Calculations on GaInTe$_{2}$ (P$\bar{6}$m2) with rev-vdW-DF2 yield a computed HOMO-LUMO energy gap ΔE$_{HL}$ of 0.146 eV.

Calculations on a neutral barium antisite on the strontium site (BaSr) (site 2 of 2) in Ba$_{2}$MoO$_{8}$RuSr$_{2}$ (Amm2) (28 atoms/cell) with DFT (PBE) yield a computed HOMO-LUMO energy gap ΔE$_{HL}$ of 0.186 eV.

With DFT (PBEsol), we obtain for a neutral In-on-P antisite (next to 3 Ga and 1 In) in InGaAl2P4 (P3m1) (32-atom cell) a computed HOMO-LUMO energy gap ΔE$_{HL}$ of 0.000 eV.

Calculations on a neutral indium vacancy defect (VIn) in wurtzite InP (36 atoms/cell) with HSEsol (remark: doubtful: the step to a band edge, which was taken from another method's bands, may not hold here) yield a computed HOMO-LUMO energy gap ΔE$_{HL}$ of 0.329 eV.